Calculated properties

simple cubic Ge(001) slab, 8.1 Å film by DFT (PBE) => surface energy per unit area 0.42 J m⁻² [experiment: Ge (Fd-3m): surface energy 1.06 J/m² ({111} implied)]
EuGe2-type CaSi2(11-20) slab (No. 164), 15.5 Å film by PBE+D4 (remark: doubtful: it includes the strain energy of another functional's geometry) => surface energy per unit area 0.90 J m⁻²
C40 NbSi2(0001) slab (No. 181), 11.0 Å film by PET-OMat-S (machine-learned potential) => surface energy per unit area 1.87 J m⁻²
CdSnPBi(11-20) slab (No. 160), 4.5 Å film by PET-MAD-S 1.6 (machine-learned potential) => surface energy per unit area 0.42 J m⁻²
ordered ZnS0.8Te0.2(100) slab (No. 119), 7.8 Å film by DFT-LDA (remark: doubtful: it includes the strain energy of another functional's geometry) => surface energy per unit area 0.54 J m⁻²
HfSiC2(11-20) slab (No. 156), 6.7 Å film by DFT (PBEsol) => surface energy per unit area 1.63 J m⁻²
Mo2Nb(10-10) slab (No. 164), 10.5 Å film by PET-MAD-S 1.6 (machine-learned potential) (remark: doubtful: the cells may differ in a second way, such as a distortion that only some of them made, so their differences needn't come from the stated change) => surface energy per unit area 2.25 J m⁻²
zinc-blende CdTe(110) slab (No. 216), 7.0 Å film by DFT-LDA (remark: doubtful: it includes the strain energy of another functional's geometry) => surface energy per unit area 0.36 J m⁻²
MgZr3 (Pm-3m), (111) surface, 10.2 Å film by PW91 (remark: doubtful: it includes the strain energy of another functional's geometry) => surface energy per unit area 1.45 J m⁻²
PbSi5 (P3m1), (11-20) surface, 4.0 Å film by DFT (PBEsol) => surface energy per unit area 0.92 J m⁻²
CSi3(11-20) slab (No. 156), 3.4 Å film by RPBE (remark: doubtful: it includes the strain energy of another functional's geometry) => surface energy per unit area 0.42 J m⁻²
AlBN2(11-20) slab (No. 160), 8.5 Å film by PBEsol+D3(BJ) (remark: doubtful: it includes the strain energy of another functional's geometry) => surface energy per unit area 1.79 J m⁻²